First-principles data

bare Cu(111), reaction C4H10O3P* + H2 → BuPO3H2 + H* at a full inhibitor layer of butylphosphonic acid (bound by BuPO3H2 → PC4H10O3* + ½ H2; 5.4 per nm²), 1.48 nm² cell by optB88-vdW//r2SCAN+rVV10 (remark: r2SCAN+rVV10 missed its lab check on layers' densities and losses) → reaction energy with the products still adsorbed, referenced to the separated reactants -0.15 eV, reaction energy to the fully separated products, referenced to the separated reactants 1.69 eV, E_des of the gaseous product 1.85 eV